Calculated properties

crystal  case  method  remark  threshold recoil energy (at which the Hf leaves as HfBr2O) [eV]
hydroxylated m-HfO2 (-111) with 2.3/nm² terminal OH and 2.3/nm² bridging OH, subsequently modified by replacing OH with Br (3.1/nm²)  recoil ejection of HfBr from the surface, outward-normal kick to the whole HfBr group incl. shared ligands, 5 Hf-O, 1 Hf-Br and 1 Br-Hf bonds to the surface, Hf 2.05 Å below the highest atom, 1.31 nm² cell, 0 K  r²SCAN molecular dynamics  not checked against measurements; may be off, as the trajectory didn't conserve energy well; it passes close to another atom; a weaker kick sends it skimming sideways, and might free it in the end; the threshold for a recoil of one of its atoms alone could be quite different  22.8